According to r2SCAN+rVV10, orthorhombic Rb2CoVS4 (Fddd) has a largest spin moment within a sphere of 1.90 μB. According to r2SCAN+U+rVV10, KAgCo2Cl6 (C2/c) has a largest spin moment within a sphere of 2.56 μB and a best other order less best altermagnet of -0.2 meV per magnetic atom. At the r²SCAN level, tetragonal ScCr2Ga4 (I4/mmm) shows a largest spin moment within a sphere of 3.01 μB. At the r2SCAN+U level, rhombohedral SrNi2V2O8 (R-3) shows a largest spin moment within a sphere of 1.68 μB. According to r2SCAN+U, monoclinic BaCoF5 (C2/m) has a largest spin moment within a sphere of 3.08 μB. According to r2SCAN+U, monoclinic InWO2 (C2/m) has a largest spin moment within a sphere of 1.42 μB. At the r²SCAN level, trigonal CrMnGaN (P-3m1) shows a largest spin moment within a sphere of 2.92 μB. At the r2SCAN+U level, monoclinic Sr2MnTaO6 (C2/m) shows a largest spin moment within a sphere of 3.31 μB. At the r²SCAN level, monoclinic Ti6VS12 (C2/m) shows a largest spin moment within a sphere of 2.07 μB. According to r2SCAN+U, triclinic CaMoO3 (P-1) has a largest spin moment within a sphere of 1.58 μB. According to r²SCAN, Ba2Ag2NiO2Se2 (I4/mmm) has a largest spin moment within a sphere of 1.54 μB. At the r²SCAN level, Cr2NiPt9 (P4/mmm) shows a largest spin moment within a sphere of 3.19 μB. According to r2SCAN+U, monoclinic Na2Mn(SO4)2·2H2O (P21/c) has a largest spin moment within a sphere of 4.27 μB and a best other order less best altermagnet of -1.8 meV per magnetic atom. At the r²SCAN level, tetragonal La2MgFeC (P4/mmm) shows a largest spin moment within a sphere of 2.14 μB. According to r2SCAN+rVV10, tetragonal Cs2KNp2S7 (I4/mmm) has a largest spin moment within a sphere of 2.00 μB. At the r²SCAN level, hexagonal HfTi2 (P6/mmm) shows a largest spin moment within a sphere of 0.71 μB.